DFT results

Q: What does DFT (r2SCAN) give for Pd3In7 (Im-3m)?
A: The d_NN(Pd–In) is 2.78 Å.